Computed values

Crystal, Space group, Case, Functional, Remark, Result
CoO(OH), "Pnma, no. 62", -, r2SCAN+rVV10, -, formation energy -1.30 eV/atom
Ni2Pd16B3 (nickel palladium boride), "C2/m, no. 12", -, r2SCAN, the magnetic order is undecided, largest atomic moment 0.67 μB; magnetisation 0.06 T; size of the spin polarisation at Fermi level 25 %; lead of parallel spins over the best other order 0.0 meV per magnetic atom
HgP2, P63/mmc, -, r2SCAN+rVV10, -, density 6.46 g/cm³; energy above competing phases 38 meV/atom; cohesive energy 2.57 eV/atom
CaY2Po4, P2/m, -, r2SCAN+rVV10, -, volume 36.4 Å³/atom
MnFe11B24 (manganese iron boride), "Pm, no. 6", -, r2SCAN, -, bulk modulus 325 GPa
AlGe5Bi2, "P1, no. 1", -, r2SCAN+rVV10, -, volume 24.7 Å³/atom
Sr3As2, R-3c, -, SCAN, -, density 3.73 g/cm³
Au2ScCrS4, C2/c, -, HSE06, -, calculated least direct gap 1.85 eV
Ti2Fe2GaC3 (titanium iron gallium carbide), "P6_3/mmc, no. 194", -, r2SCAN, -, density 6.23 g/cm³; cohesive energy 5.98 eV/atom; states at Fermi level 0.24 per eV per atom
Nb2PdSn2 intermetallic, "Pma2, no. 28", -, r2SCAN, -, formation energy -0.27 eV/atom
NbMoSn2, Cmmm, -, r2SCAN, -, net magnetic moment 0.00 μB/atom
Ti3W4C5 (titanium tungsten carbide), "R-3m, no. 166", (01-18) surface plane, r2SCAN, -, surface energy 2.34 J/m2